{"formula": "bare Ge(100) p(2×2) surface with tilted dimers", "case": "Cl atom (bonded to Ge of the surface) of the adsorbed product of the step ZrCl4 → ZrCl3* + Cl*, coverage 0.78 per nm²", "xc": "HSE06 ΔSCF on r²SCAN+rVV10 geometries", "remark": "not checked against measurements; the product may have lower forms", "core-level Cl 2p3/2 binding-energy shift (relative to Cl bonded to Zr in gaseous ZrCl4) [eV]": -3.02}
{"formula": "bare, unpassivated (1̄11) surface of the monoclinic polymorph of HfO₂", "case": "Cl atom (bonded to Al, and to Hf of the surface; one of 2 alike) of intact adsorbed AlCl3, coverage 0.76 per nm²", "xc": "r²SCAN ΔSCF on r²SCAN+rVV10 geometries", "remark": "not checked against measurements", "core-level Cl 2p3/2 binding-energy shift (relative to Cl bonded to Al in gaseous AlCl3) [eV]": -1.88, "initial-state part of the Cl 2p3/2 shift (relative to Cl bonded to Al in gaseous AlCl3) [eV]": -0.47, "final-state (screening) part of the Cl 2p3/2 shift (relative to Cl bonded to Al in gaseous AlCl3) [eV]": -1.41}
{"formula": "pristine rutile TiO₂(110)", "case": "Cl atom (in Cl3Si; bonded to Si, and to Ti of the surface; Cl-Si 2.18 Å, Cl-surface Ti 2.66 Å) of the adsorbed product of the step Si2Cl6 → SiCl3* + SiCl3* (SiCl3 = trichlorosilyl), coverage 0.87 per nm²", "xc": "r²SCAN ΔSCF on r²SCAN+rVV10 geometries", "remark": "not checked against measurements; the product may have lower forms", "core-level Cl 2p3/2 binding-energy shift (relative to Cl bonded to Si in gaseous Si2Cl6) [eV]": -1.74, "initial-state part of the Cl 2p3/2 shift (relative to Cl bonded to Si in gaseous Si2Cl6) [eV]": -0.07, "final-state (screening) part of the Cl 2p3/2 shift (relative to Cl bonded to Si in gaseous Si2Cl6) [eV]": -1.67}
{"formula": "hydroxylated wurtzite ZnO(10-10), with 3.0 terminal OH, 3.0 bridging OH and 3.0 H2O per nm²", "case": "Cl atom (in Cl5Si2; bonded to Si; one of 5 alike) of the adsorbed product of the step O-H* + Si2Cl6 → O-Si(SiCl3)Cl2* + HCl (SiCl3 = trichlorosilyl), coverage 0.75 per nm²", "xc": "PBEsol ΔSCF on r²SCAN+rVV10 geometries", "remark": "not checked against measurements; the product may have lower forms", "core-level Cl 2p3/2 binding-energy shift (relative to Cl bonded to Si in gaseous Si2Cl6) [eV]": -1.57}
{"formula": "α-Al₂O₃(11̄02) after hydroxylation, with 4.1 OH/nm² in terminal and 4.1 OH/nm² in bridging positions", "case": "Cl atom (in Cl3Si; bonded to Si; one of 3 alike) of reacted SiCl4 (split into Cl3Si (on O) and Cl (on Al)), coverage 0.82 per nm²", "xc": "PBEsol ΔSCF on r²SCAN+rVV10 geometries", "remark": "not checked against measurements; other products may be lower", "core-level Cl 2p3/2 binding-energy shift (relative to Cl bonded to Si in gaseous SiCl4) [eV]": -0.76}
{"formula": "bare (111)-oriented iridium surface", "case": "Cl atom (in Cl4W; bonded to W) of the adsorbed product of the step WCl5 → WCl4* + Cl*, coverage 0.98 per nm²", "xc": "PBEsol ΔSCF on r²SCAN+rVV10 geometries", "remark": "not checked against measurements; the product may have lower forms", "core-level Cl 2p3/2 binding-energy shift (relative to Cl bonded to H in gaseous HCl, after adding the adsorbate-free surface's work function) [eV]": -3.45}
{"formula": "bare (111)-oriented rhodium surface", "case": "Cl atom (bonded to Si) of intact adsorbed SiMeCl3, coverage 1.01 per nm²", "xc": "RPBE ΔSCF on r²SCAN+rVV10 geometries", "remark": "not checked against measurements; at best metastable, as a reacted form is lower; the hole is probably overscreened in this small cell; a charge-transfer final state, so the main line may lie higher", "core-level Cl 2p3/2 binding-energy shift (relative to Cl bonded to Si in gaseous SiMeCl3, after adding the adsorbate-free surface's work function) [eV]": -0.74}
{"formula": "bare (0001)-oriented cobalt surface", "case": "Cl atom (in AlCl2; bonded to Al) of the adsorbed product of the step AlCl3 → AlCl2* + Cl*, coverage 1.19 per nm²", "xc": "RPBE ΔSCF on r²SCAN+rVV10 geometries", "remark": "not checked against measurements; the product may have lower forms", "core-level Cl 2p3/2 binding-energy shift (relative to Cl bonded to Al in gaseous AlCl3, after adding the adsorbate-free surface's work function) [eV]": -2.62}
{"formula": "θ-TaN(0001), with a full layer of NH in the places of the next N", "case": "Cl atom (in Cl3Ta; bonded to Ta; accepting an H bond from N; Cl-Ta 2.39 Å; one of 2 alike) of the adsorbed product of the step N-TaCl4* + H → N-TaCl3* + HCl (earlier: TaCl5 binds at N-H and loses Cl as HCl), coverage 1.12 per nm²", "xc": "r²SCAN ΔSCF on r²SCAN+rVV10 geometries", "remark": "not checked against measurements; an idealized termination; the program warned about the relaxation's electronic state; the slab is probably too thin, so it may be 0.4 eV off; the product may have lower forms", "core-level Cl 2p3/2 binding-energy shift (relative to Cl bonded to Ta in gaseous TaCl5, a mean over 5 such atoms, after adding the adsorbate-free surface's work function) [eV]": -5.07, "initial-state part of the Cl 2p3/2 shift (relative to Cl bonded to Ta in gaseous TaCl5, a mean over 5 such atoms, after adding the adsorbate-free surface's work function) [eV]": -3.38, "final-state (screening) part of the Cl 2p3/2 shift (relative to Cl bonded to Ta in gaseous TaCl5, a mean over 5 such atoms, after adding the adsorbate-free surface's work function) [eV]": -1.69}
{"formula": "bare (110)-oriented molybdenum surface", "case": "Cl atom (bonded to Al, and to Mo of the surface) of intact adsorbed AlMeCl2, coverage 0.89 per nm²", "xc": "PBEsol ΔSCF on r²SCAN+rVV10 geometries", "remark": "not checked against measurements; at best metastable, as a reacted form is lower", "core-level Cl 2p3/2 binding-energy shift (relative to Cl bonded to Al in gaseous AlMeCl2, after adding the adsorbate-free surface's work function) [eV]": -2.22}
{"formula": "amorphous SiO₂ with 4.1 OH groups/nm²", "case": "Cl atom (bonded to Ta; Cl-Ta 2.33 Å; one of 4 alike) of intact adsorbed TaCl5, coverage 0.69 per nm²", "xc": "r²SCAN ΔSCF on r²SCAN+rVV10 geometries", "remark": "not checked against measurements; one small patch, and a learned potential made the glass; the surface is metastable, as it has a lower form", "core-level Cl 2p3/2 binding-energy shift (relative to Cl bonded to Ta in gaseous TaCl5, a mean over 5 such atoms) [eV]": -1.45, "initial-state part of the Cl 2p3/2 shift (relative to Cl bonded to Ta in gaseous TaCl5, a mean over 5 such atoms) [eV]": -0.80, "final-state (screening) part of the Cl 2p3/2 shift (relative to Cl bonded to Ta in gaseous TaCl5, a mean over 5 such atoms) [eV]": -0.65}
{"formula": "hydroxylated monoclinic ZrO₂(1̄11) surface (4.5 bridging OH/nm²)", "case": "Cl atom (in Cl4Ta; bonded to Ta) of the adsorbed product of the step O-H* + TaCl5 → O-TaCl4* + HCl, coverage 0.75 per nm²", "xc": "r²SCAN ΔSCF on r²SCAN+rVV10 geometries", "remark": "not checked against measurements; the product may have lower forms", "core-level Cl 2p3/2 binding-energy shift (relative to Cl bonded to Ta in gaseous TaCl5, a mean over 5 such atoms) [eV]": -2.85, "initial-state part of the Cl 2p3/2 shift (relative to Cl bonded to Ta in gaseous TaCl5, a mean over 5 such atoms) [eV]": -1.90, "final-state (screening) part of the Cl 2p3/2 shift (relative to Cl bonded to Ta in gaseous TaCl5, a mean over 5 such atoms) [eV]": -0.95}